Calculated properties

Crystal, Space group, System, Theory, Remark, Result
bare Mo(110), -, "one impact of a neutral 25 eV F atom, incident along the normal, aimed at a point 0.1 Å from the highest Mo atom, on a line that passes 0.10 Å from Mo at the top and 1.47 Å from Mo 2.1 Å below the top, slab at 0 K", r²SCAN molecular dynamics, "not checked against measurements; one trajectory, not a mean", kinetic energy of the reflected F 11.69 eV; share of its energy that the reflected F keeps 46.8 %; exit angle of the reflected F (from the normal) 14 degrees; scattering angle of the reflected F (from its incident direction) 166 degrees
amorphous phase of In-Ga-Zn-O with 3:1:1 cation stoichiometry, -, "O atom (neighbours Ga at 1.89 Å (which has 4 O), Zn at 1.97 Å (3 O), Zn at 2.09 Å (5 O), In at 2.16 Å (5 O); 2.58 Å from the defect) at an O vacancy (charge +2; the missing O was bonded to 2 In and 2 Zn; nearest metals In at 2.2 Å, In at 2.3 Å, Zn at 2.4 Å, Zn at 2.8 Å and Zn at 3.0 Å), convolved with a 1 eV broadening function, energies calibrated on the observed peak of ZnO", r²SCAN with half a core hole, not checked against measurements; a learned potential made the glass, peak cross-section of the O K-edge absorption (1st of 2 peaks) 1.22 Mb; peak cross-section of the O K-edge absorption (2nd of 2 peaks) 1.06 Mb
gaseous Se(SiMe3)Cl, -, name: chloro(trimethylsilyl)selenium, ωB97M-V without VV10//ωB97X-D3(BJ), -, dipole moment 2.92 D
α-quartz silicon(IV) oxide, -, "pair made of substitutional C on the Si site and a Na interstitial defect, charge +1, C1 symmetry, local vibrational mode: the 3rd highest of 5, in a phonon gap", DFT (r2SCAN), -, share of the mode's kinetic energy (on the defect's C) 0.35; share of the mode's kinetic energy (on an O 1.36 Å from the defect's C) 0.22; share of the mode's kinetic energy (on an O 1.41 Å from the defect's C) 0.10; share of the mode's kinetic energy (on a nearby Si) 0.07; share of the mode's kinetic energy (on an O 1.42 Å from the defect's C) 0.04; share of the mode's kinetic energy (on a nearby O) 0.04
bare monoclinic ZrO2(-111), -, "ordered monolayer of the alcohol C18H38O (R-OH → RO* + H*, R = octadecyl, H* on a surface anion)", rev-vdW-DF2, "this kind of calculation missed its lab check; at one density or more, protons moved, so the layer isn't quite the equation's product", packing density with the lowest energy per molecule (out of 2.25 and 4.51) 2.25 molecules/nm²
TiBr4* → TiBr3* + Br* on Si-terminated C54-TiSi2(111) with 10.3 Cl/nm² preadsorbed, -, simulation cell of 1.36 nm² in the surface plane, harmonic transition-state theory on r²SCAN+rVV10//rev-vdW-DF2, "the same calculation in rev-vdW-DF2 missed its lab check on clean surfaces' barriers; the surface itself rearranges; the layer rearranges into a lower form than its reference; it may split as it lands; the layer has a lower arrangement that the search missed; the saddle has no imaginary mode on a rigid slab; counts from the reactant's rearranged layer; the top may be too high, as its layer is in a higher form than the reactant's; may include a further rebuilding of the surface; may be too fast, as any rise to the separated fragments isn't counted", log10 of the forward rate constant in s⁻¹ (200 °C) 0.7; log10 of the forward rate constant in s⁻¹ (300 °C) 2.6; log10 of the forward rate constant in s⁻¹ (400 °C) 4.0
cubic titanium(III) nitride, Fm-3m, "substitutional Pd on the N site, Δμi ≤ 0 and vacancy E_f ≥ 0 as the only bounds on the rich limits, no limits from other compounds", RPBE on r²SCAN geometries, not checked against measurements, "solution energy (Ti-rich, Pd from bulk Pd) 3.94 eV; solution energy (N-rich, Pd from bulk Pd) 5.71 eV"
amorphous In-Ga-Zn oxide (In:Ga:Zn = 4:2:3), -, "O atom (neighbours Zn at 1.89 Å (which has 4 O), In at 2.04 Å (5 O), In at 2.05 Å (5 O)), defect-free, quenched sample 3, 1 eV broadening, energy scale calibrated to ZnO's measured peak", LAK with a full core hole on r²SCAN geometries, such values missed their lab check; a learned potential made the glass, onset of the O K-edge absorption (where the cross-section reaches 0.25 Mb) 531.23 eV; centroid of the O K-edge absorption (over 528 to 548 eV) 538.31 eV; peak energy of the O K-edge absorption (1st of 4 peaks) 533.4 eV; peak energy of the O K-edge absorption (2nd of 4 peaks) 535.2 eV; peak energy of the O K-edge absorption (3rd of 4 peaks) 537.6 eV; peak energy of the O K-edge absorption (4th of 4 peaks) 544.3 eV
Ru(acac)3 adsorbed on Ru(0001) precovered with 5.0 O per nm², -, "1.59 nm² cell, acac: acetylacetonate", rev-vdW-DF2, -, shortest bond from adsorbate H to surface Ru 1.90 Å; shortest bond from adsorbate C to surface Ru 2.17 Å; shortest bond from adsorbate O to surface Ru 2.01 Å; longest C-H bond length within the adsorbate 1.16 Å; longest C-C bond length within the adsorbate 1.52 Å; longest Ru-O bond length within the adsorbate 2.09 Å
ion-pair production in the gas phase (e + WCl3Br2 → WCl2Br2⁺ + Cl⁻ + e), -, -, PBE0-D3(BJ)//ωB97X-D3(BJ), not checked against measurements, thermochemical threshold energy at 0 K 7.13 eV
HfZrO4, Pc, "C on O's site, polar orthorhombic phase, Hf and Zr in alternate (001) planes, charge +2, on the O site with 2 Hf at 2.12 to 2.24 Å and 2 Zr at 2.15 to 2.26 Å, atom: O with 1 C at 1.50 Å, 2 Zr at 2.14 to 2.35 Å and 1 Hf at 2.26 Å, 1.5 Å from the defect", PBEsol ΔSCF on r²SCAN geometries, such values missed their lab check, core-level O 1s binding-energy shift (relative to the same site in the perfect crystal) 1.96 eV; core-level O 1s binding-energy shift (relative to the mean over O's sites in the perfect crystal) 1.74 eV
elemental silicon, Fd-3m, "ordered C-for-Si substitution (1 per 8 Si sites), P-43m Si7C cell, zero net charge, (111)[11-2] shear deformation with all other strains free to relax", DFT (PBEsol), -, true shear stress (at 1.4% shear strain) 0.82 GPa; true shear stress (at 3.5% shear strain) 1.95 GPa; true shear stress (at 7% shear strain) 3.51 GPa; true shear stress (at 10.5% shear strain) 4.55 GPa; true shear stress (at 14% shear strain) 5.10 GPa; true shear stress (at 17.5% shear strain) 5.53 GPa
"vacancy-compensated Gd-doped Pca2₁ ZrO2, Gd on 6.25% of cation sites and vacancies on 1.56% of O sites", -, "-2% biaxial strain relative to the polar phase's (111) plane, lowest-energy orientation for this phase, one Zr30Gd2O63 SQS cell", DFT (PBEsol), not checked against measurements; the polar phase is strongly distorted; the best-oriented polar phase is strongly distorted, energy relative to the polar Pca21 film 0.0 meV per formula unit
tetragonal (P42/nmc) ZrO2 with Ca on 3.12% of the cation sites and compensating vacancies on 1.56% of the O sites, -, "clamped to the polar phase's (001) plane at -3% biaxial strain, in its own lowest orientation, one quasi-random Zr31CaO63 cell", DFT (r2SCAN), not checked against measurements, shortest edge of the pseudocubic cell 4.924 Å; middle edge of the pseudocubic cell 5.129 Å; longest edge of the pseudocubic cell 5.262 Å
the gas-phase dissociation ZnH(OEt)⁻ → Zn(OEt) + H⁻, -, -, ωB97M-V//ωB97X-D3(BJ), not checked against measurements; the ion is at best metastable, dissociation energy at 0 K 2.63 eV
zinc-blende carborundum, -, "substitutional Pt on the C site, neutral charge state, defect density 1×10²⁰ cm⁻³", r²SCAN + T-matrix and Boltzmann transport, this method missed its lab check, lattice thermal conductivity at 300 K (free paths limited by boundaries to 20 nm) 28.4 W/(m K); lattice thermal conductivity at 300 K (free paths limited by boundaries to 100 nm) 58.3 W/(m K); lattice thermal conductivity at 300 K (free paths limited by boundaries to 1000 nm) 85.9 W/(m K)
amorphous ternary oxide containing gallium and zinc in a mole ratio of 5 to 1, -, "O vacancy holding one H (charge 0; as H on metal; the missing O was bonded to 3 Ga; nearest metals Ga at 1.7 Å, Ga at 1.8 Å, Ga at 2.0 Å, Ga at 3.2 Å and Ga at 3.5 Å)", hybrid DFT (HSE06), not checked against measurements; a learned potential made the glass, energy relative to the mean of the two neighbouring charge states (positive if this form is never stable) 1.03 eV
gallium monoarsenide, -, "pair made of substitutional Si on the As site and a H interstitial defect, charge 0, nearly C3v symmetry, atom: the defect's H, with 1 Si and 1 Ga as neighbours", DFT (r2SCAN), -, bond angle Si-H-Ga 178 degrees
adsorbed AlH2(Me-amd) on the mixed Al/Ni-terminated NiAl(110) surface, -, "Me-amd: N,N'-dimethylacetamidinate", RPBE//rev-vdW-DF2, the same calculation in rev-vdW-DF2 missed its lab check, "adsorption energy (negative if bound) -1.33 eV; formation energy (against Al(s), CH4(g), NH3(g) and H2(g)) 3.66 eV"
hexagonal La-Cu-Sn compound LaCuSn, P63/mmc, r2SCAN-relaxed structure, PBEsol + Boltzmann transport with a constant mean free path, not checked against measurements, "transverse orbital magnetoresistance Δρ/ρ (averaged over three axes, with field times mean free path at 100 T nm) 2.9 %; transverse orbital magnetoresistance Δρ/ρ (averaged over three axes, with field times mean free path at 1000 T nm) 82 %; longitudinal orbital magnetoresistance Δρ/ρ (averaged over three axes, with field times mean free path at 100 T nm) 0.49 %; longitudinal orbital magnetoresistance Δρ/ρ (averaged over three axes, with field times mean free path at 1000 T nm) 9.1 %"
isolated system of one neutral scandium atom and one neutral bromine atom, -, "zero of energy at infinitely separated atoms, lowest electronic state obtained", scalar-relativistic r²SCAN, not checked against measurements, interaction energy (0.25 Å apart) 7970.4 eV; interaction energy (0.3 Å apart) 5199.9 eV; interaction energy (0.35 Å apart) 3598.0 eV; interaction energy (0.4 Å apart) 2558.5 eV; interaction energy (0.45 Å apart) 1794.4 eV; interaction energy (0.5 Å apart) 1292.3 eV
appearance of O⁺ from gaseous O3 under electron impact (co-products: O2 + 2 e⁻), -, parent molecule: ozone, PBE0-D3(BJ)//ωB97X-D3(BJ), the double hybrid and the other functionals disagree, thermochemical threshold energy at 0 K 14.52 eV
SiO2 layer on Si0.75Ge0.25(110) strained to match silicon in-plane, -, "Si dangling bond (backed by three Si, a centre of the Pb family) near the interface, in the Si0.75Ge0.25, 0.8 Å away from interface 2", hybrid DFT (HSE06), one site in one model; shallow levels aren't counted, stable charge with the Fermi level at the VBM of Si0.75Ge0.25 0.00 e; stable charge with the Fermi level at the CBM of Si0.75Ge0.25 -1 e
(100) surface of copper carrying 1.0 F per nm² on the terrace, -, "etch step *Cu + *F → CuF(g) (the Cu is an adatom, and takes F from the terrace), lateral cell area of 1.01 nm²", transition-state theory on r²SCAN+rVV10, not checked against measurements; a higher saddle may lie on the way; the products lie above the transition state, log10 of the rate constant of crossing the barrier in s⁻¹ (25 °C) 9.2; log10 of the rate constant of crossing the barrier in s⁻¹ (250 °C) 10.7; log10 of the rate constant of crossing the barrier in s⁻¹ (600 °C) 11.5